Computed values

r²SCAN+rVV10 run on clean germanium (111) surface with a 2×2 array of adatoms, reaction GeH3CH3(g) → GeH2CH3* + H* (dissociative adsorption; GeH2CH3 goes to the Ge rest atom and H to the Ge adatom) at an adatom and the nearest rest atom (bare Ge and bare Ge), 1.66 nm² cell finished: new Ge-Ge bond length in the product = 2.43 Å, H-Ge bond length of the newly formed bond in the product = 1.55 Å